Simulation summary

L12 CuPt3; r²SCAN; interband contribution to ε2 at 3 eV: 9.9; interband contribution to ε2 at 5 eV: 4.3
RhSrBN (space group P4/nmm); r²SCAN; interband contribution to ε2 at 3 eV: 6.9; interband contribution to ε2 at 5 eV: 4.3
SnGa3Pt2Sc2 (space group Cm); r²SCAN; interband contribution to ε2 at 3 eV: 16; interband contribution to ε2 at 5 eV: 9.0
Zr5Pd (space group P4/mmm); r²SCAN; interband contribution to ε2 at 0.5 eV: 88; interband contribution to ε2 at 0.75 eV: 63; interband contribution to ε2 at 1 eV: 46; interband contribution to ε2 at 1.25 eV: 38; interband contribution to ε2 at 1.5 eV: 26; interband contribution to ε2 at 2 eV: 21
SnAu4Mg3 (space group Im-3m); r²SCAN; interband contribution to ε2 at 0.5 eV: 72; interband contribution to ε2 at 0.75 eV: 72; interband contribution to ε2 at 1 eV: 57; interband contribution to ε2 at 1.25 eV: 40; interband contribution to ε2 at 1.5 eV: 24; interband contribution to ε2 at 2 eV: 12
ScGe (space group Cmcm); r²SCAN; interband contribution to ε2 at 0.5 eV: 58; interband contribution to ε2 at 0.75 eV: 36; interband contribution to ε2 at 1 eV: 22; interband contribution to ε2 at 1.25 eV: 16; interband contribution to ε2 at 1.5 eV: 15; interband contribution to ε2 at 2 eV: 14
La3Y3ScSe8 (space group R-3m); r2SCAN+rVV10; interband contribution to ε2 at 3 eV: 0.94; interband contribution to ε2 at 5 eV: 7.6
InAg2PdSr (space group Imm2); r²SCAN; interband contribution to ε2 at 0.5 eV: 60; interband contribution to ε2 at 0.75 eV: 44; interband contribution to ε2 at 1 eV: 33; interband contribution to ε2 at 1.25 eV: 25; interband contribution to ε2 at 1.5 eV: 22; interband contribution to ε2 at 2 eV: 8.5
Y4Mg (space group I4/mmm); r²SCAN; interband contribution to ε2 at 0.5 eV: 36; interband contribution to ε2 at 0.75 eV: 31; interband contribution to ε2 at 1 eV: 25; interband contribution to ε2 at 1.25 eV: 28; interband contribution to ε2 at 1.5 eV: 19; interband contribution to ε2 at 2 eV: 16
Zr5O2N (space group C2/c); r²SCAN; interband contribution to ε2 at 3 eV: 12; interband contribution to ε2 at 5 eV: 8.2
RhTa2Ti2 (space group I4/mmm); r²SCAN; interband contribution to ε2 at 3 eV: 16; interband contribution to ε2 at 5 eV: 11
Ni3YAs2 (space group P-3m1); r²SCAN; interband contribution to ε2 at 3 eV: 10; interband contribution to ε2 at 5 eV: 8.3
Sn6PdCa (space group Amm2); r²SCAN; interband contribution to ε2 at 0.5 eV: 126; interband contribution to ε2 at 0.75 eV: 99; interband contribution to ε2 at 1 eV: 68; interband contribution to ε2 at 1.25 eV: 49; interband contribution to ε2 at 1.5 eV: 40; interband contribution to ε2 at 2 eV: 26
Ga5Mg4 (space group C2/m); r²SCAN; interband contribution to ε2 at 3 eV: 13; interband contribution to ε2 at 5 eV: 2.4
LaPdAlSi2 (space group I-4m2); r²SCAN; interband contribution to ε2 at 0.5 eV: 72; interband contribution to ε2 at 0.75 eV: 32; interband contribution to ε2 at 1 eV: 36; interband contribution to ε2 at 1.25 eV: 21; interband contribution to ε2 at 1.5 eV: 23; interband contribution to ε2 at 2 eV: 17
AgPd6Mo2 (space group P-6m2); r²SCAN; interband contribution to ε2 at 0.5 eV: 123; interband contribution to ε2 at 0.75 eV: 60; interband contribution to ε2 at 1 eV: 43; interband contribution to ε2 at 1.25 eV: 34; interband contribution to ε2 at 1.5 eV: 29; interband contribution to ε2 at 2 eV: 24
Hf3TaRh2 (space group P4/mmm); r²SCAN; interband contribution to ε2 at 3 eV: 12; interband contribution to ε2 at 5 eV: 12
Ag2RhMg6 (space group P-3m1); r²SCAN; interband contribution to ε2 at 0.5 eV: 81; interband contribution to ε2 at 0.75 eV: 39; interband contribution to ε2 at 1 eV: 20; interband contribution to ε2 at 1.25 eV: 16; interband contribution to ε2 at 1.5 eV: 17; interband contribution to ε2 at 2 eV: 20
Ta2V3C4 (space group C2/m); r²SCAN; interband contribution to ε2 at 0.5 eV: 63; interband contribution to ε2 at 0.75 eV: 57; interband contribution to ε2 at 1 eV: 39; interband contribution to ε2 at 1.25 eV: 32; interband contribution to ε2 at 1.5 eV: 25; interband contribution to ε2 at 2 eV: 19
W4Ta3Ti (space group Immm); r²SCAN; interband contribution to ε2 at 0.5 eV: 91; interband contribution to ε2 at 0.75 eV: 39; interband contribution to ε2 at 1 eV: 29; interband contribution to ε2 at 1.25 eV: 21; interband contribution to ε2 at 1.5 eV: 18; interband contribution to ε2 at 2 eV: 21
SrZr5N7 (space group Cmcm); r²SCAN; interband contribution to ε2 at 0.5 eV: 8.4; interband contribution to ε2 at 0.75 eV: 10; interband contribution to ε2 at 1 eV: 17; interband contribution to ε2 at 1.25 eV: 3.2; interband contribution to ε2 at 1.5 eV: 1.0; interband contribution to ε2 at 2 eV: 0.86
PtMgCe (space group P-62m); r²SCAN; interband contribution to ε2 at 0.5 eV: 83; interband contribution to ε2 at 0.75 eV: 43; interband contribution to ε2 at 1 eV: 36; interband contribution to ε2 at 1.25 eV: 27; interband contribution to ε2 at 1.5 eV: 20; interband contribution to ε2 at 2 eV: 16
Al2AuPtTi2 (space group P-6m2); r²SCAN; interband contribution to ε2 at 0.5 eV: 29; interband contribution to ε2 at 0.75 eV: 32; interband contribution to ε2 at 1 eV: 34; interband contribution to ε2 at 1.25 eV: 28; interband contribution to ε2 at 1.5 eV: 23; interband contribution to ε2 at 2 eV: 20
In3La2Ba (space group P4/mmm); r²SCAN; interband contribution to ε2 at 0.5 eV: 23; interband contribution to ε2 at 0.75 eV: 39; interband contribution to ε2 at 1 eV: 37; interband contribution to ε2 at 1.25 eV: 33; interband contribution to ε2 at 1.5 eV: 28; interband contribution to ε2 at 2 eV: 22